Computed values

At the HSE06 level, tetragonal AuFr$_{5}$Br$_{4}$(100) (I4/mmm, #139) (5.2 Å thick) shows a mean nearest-neighbor separation of 3.526 Å, an extent of the slab's atomic coordinates along the surface normal of 2.473 Å and a shortest nearest-neighbor distance of 3.517 Å.